First-principles data

r²SCAN with HSE06 band edges predicts that a Zr vacancy in Zr₃SiO₈ (I4̄2m) (Wyckoff 4d, x = 0, y = 0.5, z = 0.25) (remark: further charges may be stable) has a no-phonon line energy for electron trapping by the defect in charge state -1 of 3.76 eV, a d_FC (electron capture, initial charge state -1) of 3.69 eV, a mean energy of the phonons coupled to electron capture by a center of charge -1 of 21 meV, a S (Huang–Rhys, lower bound) for e⁻ capture at q = -1 of 175.6 and a classical barrier height E_b for radiationless electron capture at defect charge -1 of 0.00 eV.
r²SCAN+rVV10 with HSE06 band edges gives a Sr interstitial in Sr₃Al₂As₄ (C2/c) (growth conditions giving the lowest defect formation energy) a formation energy at the VBM for charge state +2 of 1.42 eV.
r²SCAN+U predicts that the (001) surface of Mg2NiTa2O8 (C2/c) (ending in half a plane of O over O, half a plane of O and O) has a m_loc of the uppermost Ni sites of 1.67 μ_B.
r2SCAN gives a configurationally random alloy of CoAl₀.₅Ga₀.₅ (Pm3̄m) a mean magnitude of m_s(Co) inside atomic spheres of 0.63 μ_B.
r²SCAN+rVV10 with HSE06 band edges gives Cd vacancy in CdGaSbS (R3m) (in the growth that favours it most) a ΔH_f (E_F = E_VBM + E_g/2) of 1.24 eV.
r²SCAN+U predicts that a configurationally random alloy of Zn₀.₇₅Mg₀.₂₅V₂O₄ (I4₁/a) has a mixing enthalpy of -0.3 meV per atom, an interaction parameter Ω of -0.012 eV per shared site, a total spin moment per atom of 0.00 μ_B/atom, a D_calc of 4.93 g cm⁻³ and a volume in excess of the Vegard's law prediction of 0.0 %.
r²SCAN+rVV10 predicts that ThS₂Br₂ (C2/m) has a convex hull distance ΔE_hull of 39 meV per atom, an energy of cohesion of 4.76 eV atom⁻¹, a D_calc of 4.85 g cm⁻³ and an energy of formation including the spin-orbit interaction of -1.660 eV atom⁻¹.
r2SCAN predicts that the (100) surface of rock-salt CsF (Fm-3m) (ending in CsF over CsF) has a specific surface energy of 0.15 J m⁻².
r²SCAN+rVV10 gives the (201) surface of Sc4Bi3Te (Cmmm) (ending in Sc4Bi3Te over Sc4Bi3Te) a specific surface energy of 0.61 J m⁻².
r2SCAN predicts that Ta on the Hf site neighboring Zr on the Hf site in HfO₂ (Pca2₁) (remark: some electrons of Ta_Hf–Zr_Hf(-4) may be the host's own; some electrons of Ta_Hf(-4) may be the host's own) has a pair binding energy (energy released on pairing) for (Ta_Hf–Zr_Hf)′′′′ formed from Ta_Hf′′′′ + Zr_Hf× of 0.22 eV.
PBE0 gives C on the O site neighboring a F interstitial defect in low quartz (SiO₂) (remark: C_O–F_i can rearrange into a lower defect) a charge-state transition level (+1/0) referenced to the VBM of 2.76 eV and a charge-state transition level (0/-1) referenced to the VBM of 5.98 eV.
r²SCAN with HSE06 band edges gives S on the O site in strontianite (SrCO₃) (4c site (0.1, 0.25, 0.59)) (remark: further charges may be stable) a charge-state transition level (+1/0) referenced to the VBM of 1.34 eV and a charge-state transition level (+1/0) under the CBM of 5.11 eV.